Calculated properties

compound & symmetry & method & VRH shear modulus G [GPa] & VRH Young's modulus [GPa] & elastic tensor component C11 [GPa] & elastic tensor component C12 [GPa] & elastic tensor component C13 [GPa] & elastic tensor component C33 [GPa] \\
\hline
Ga2PN & P-4m2 & MACE-MPA-0 (machine-learned potential) & 35.56 & 92.92 & 132.7 & 39.08 & 64.39 & 120.1 \\